| Crystal | Symmetry | Functional | Remark | net magnetization [μB per atom] |
|---|---|---|---|---|
| Pt2NiGa | I4/mmm | r²SCAN | the magnetic order is undecided | 0.0 |